Simulation summary

crystal	space group	case	functional	remark	result
wurtzite gallium nitride	P63mc, No. 186	Li_Ga–Ge_Ga center, charge +1, spin 1, about C1 symmetry, nucleus: Ga with 4 N at 1.92 to 1.95 Å, 3.88 Å from the atom with the most spin	HSE06	the isotropic part lacks core polarization	Fermi contact term for ⁶⁹Ga -52.5 MHz; ⁶⁹Ga anisotropic hyperfine parameter b (A∥ = a + 2b) 0.69 MHz
amorphous Ga-Zn oxide (Ga:Zn = 1:2)	-	Zn atom (bonded to 3 O; to 4 O without the defect; 2.44 Å from the defect) at an O vacancy holding one H (charge +1; as H on metal; the missing O was bonded to 1 Ga and 2 Zn; nearest metals Ga at 1.8 Å, Zn at 1.9 Å, Zn at 2.4 Å, Zn at 3.3 Å and Zn at 3.4 Å)	r2SCAN	not checked against measurements; a learned potential made the glass; without the cell's charged background, about 0.2 eV higher per unit of positive charge; with the core hole its sign may differ	initial-state chemical shift of the Zn 1s binding energy from its mean in the defect-free film 0.87 eV; initial-state contribution to the Zn 1s binding energy shift, referenced to the same atom with no defect present 1.23 eV
amorphous In-Ga oxide (In:Ga = 1:2)	-	O atom (neighbours Ga at 1.82 Å (which has 4 O), Ga at 1.85 Å (4 O), In at 2.16 Å (6 O); 3.89 Å from the defect) at an O vacancy (charge +2; the missing O was bonded to 1 In and 2 Ga; nearest metals Ga at 2.1 Å, Ga at 2.2 Å, In at 2.9 Å, In at 3.3 Å and Ga at 3.4 Å)	r2SCAN	not checked against measurements; a learned potential made the glass; without the cell's charged background, about 0.2 eV higher per unit of positive charge; with the core hole its sign may differ	initial-state chemical shift of the O 1s binding energy from its mean in the defect-free film 0.34 eV; initial-state contribution to the O 1s binding energy shift, referenced to the same atom with no defect present 0.88 eV
orthorhombic ZrSi2 (zirconium disilicide)	Cmcm, No. 63	vacancy-mediated nickel diffusion, replacing Si, paired with a vacancy on the Si sublattice, axis lengths c < a < b	r2SCAN	not checked against measurements; activation energies built on it missed their lab check	migration energy along [001] 1.17 eV; upper bound on the migration barrier within the (010) plane 1.32 eV; upper bound on the barrier to 3D long-range migration, Em 2.05 eV; highest transition-state energy among the impurity hops, referenced to the ground-state impurity–vacancy complex 1.17 eV
SiH3 at Si-terminated MoSi2(112) (tetragonal polymorph) precovered by 6.5 CH3 per nm²	-	slab area 1.24 × 10⁻¹⁴ cm² per cell	rev-vdW-DF2	the surface itself rearranges; the layer has a lower arrangement that the search missed; may include a further rebuilding of the surface	net charge of the adsorbed species by Bader analysis -0.33 e; change in work function due to adsorption 0.12 eV; maximum harmonic vibrational wavenumber of the adsorbate 2032 cm⁻¹
amorphous In-Ga-Zn oxide (In:Ga:Zn = 5:1:3)	-	Zn atom (neighbours O at 1.98, 2.00, 2.06 and 2.35 Å; H at 1.68 Å; nearest metal Zn at 2.65 Å; 1.68 Å from the defect) at interstitial H (charge -1; as H on metal; nearest metals Zn at 1.7 Å, In at 1.9 Å, Zn at 2.6 Å, In at 3.2 Å and In at 3.3 Å)	LAK on r²SCAN geometries	such values missed their lab check; a learned potential made the glass; usually not the lowest form at this charge; includes a lasting rearrangement of the glass	⁶⁷Zn quadrupole coupling constant (C_Q) 17.9 MHz; asymmetry parameter η of the electric field gradient tensor 0.70
clean monoclinic HfO2(-111) surface	-	C atom (bonded to 3 H and O) of intact adsorbed SiMe3(OMe), adsorption density 0.76 nm⁻²	PBEsol ΔSCF on r²SCAN+rVV10 geometries	its lab check passed, but had no case like this	C 1s core ionization energy (relative to the vacuum level of the surface with no adsorbate, calibrated using one experimental peak) 291.90 eV
beta-Ga2O3	C2/m	K on Ga's site, on the Ga site with 6 O neighbours at a mean 2.00 Å, net spin 1 μB at charge -1 and 0 μB at charge -2	HISS + one-dimensional multiphonon theory with HSE06 coupling	one charge is never the lowest (negative U); such values missed their lab check badly, and real capture can be far faster	electron-capture cross section of the -1 charge state at 300 K, direct multiphonon process 5.7e-24 cm²